CaTiSb (space group P4/nmm) by r²SCAN -> average QTAIM charge of Ca 1.34 e, average QTAIM charge of Ti 0.69 e, average QTAIM charge of Sb -2.04 e
BaCu₂Sb₂ (space group I4/mmm) by r²SCAN -> average QTAIM charge of Ba 1.29 e, average QTAIM charge of Cu -0.04 e, average QTAIM charge of Sb -0.60 e
SrLa₇Cu₄Sn₄O₂₄ (space group Pm) by r²SCAN -> average QTAIM charge of Sr 1.62 e, average QTAIM charge of La 2.16 e, average QTAIM charge of Cu 1.21 e, average QTAIM charge of Sn 2.55 e, average QTAIM charge of O -1.33 e
Y₂Rh₅Sb₂ (space group P4/mmm) by r²SCAN -> average QTAIM charge of Y 1.77 e, average QTAIM charge of Rh -0.69 e, average QTAIM charge of Sb -0.04 e
Pd₄AgTe (space group P2₁/m) by r²SCAN -> average QTAIM charge of Pd -0.12 e, average QTAIM charge of Ag 0.14 e, average QTAIM charge of Te 0.35 e
Na₄BaP₂ (space group R-3m) by r2SCAN+rVV10 -> average QTAIM charge of Na 0.77 e, average QTAIM charge of Ba 1.29 e, average QTAIM charge of P -2.18 e
La₃Rh₂Pt₇ (space group R-3m) by r²SCAN -> average QTAIM charge of La 1.61 e, average QTAIM charge of Rh -0.16 e, average QTAIM charge of Pt -0.64 e
La₆CoSn₂S₁₄ (space group P3) by r²SCAN -> average QTAIM charge of La 1.96 e, average QTAIM charge of Co 0.97 e, average QTAIM charge of Sn 1.60 e, average QTAIM charge of S -1.14 e
Pd₂Ag₂Al (space group I4/mmm) by r²SCAN -> average QTAIM charge of Pd -1.04 e, average QTAIM charge of Ag 0.04 e, average QTAIM charge of Al 2.00 e
NaOH·4H₂O (space group C2) by r2SCAN+rVV10 -> average QTAIM charge of Na 0.89 e, average QTAIM charge of O -1.30 e, average QTAIM charge of H 0.62 e
defect antifluorite Li₅FeO₄ by r2SCAN+U -> average QTAIM charge of Li 0.88 e, average QTAIM charge of Fe 1.68 e, average QTAIM charge of O -1.52 e
BaPd3In2 (space group P6/mmm) by r²SCAN -> average QTAIM charge of Ba 1.28 e, average QTAIM charge of Pd -0.65 e, average QTAIM charge of In 0.33 e